Calculated properties

yttrium indium phosphide Y2InP [No. 166], (11-20) slab, d_slab = 7.7 Å; DFT (PBEsol); work function: 3.09 eV
PbSnSSe [Cm], As substituting for S (site 1 of 2), 1 in 9; HSE06 hybrid DFT (remark: doubtful); substitution energy: 1.28 eV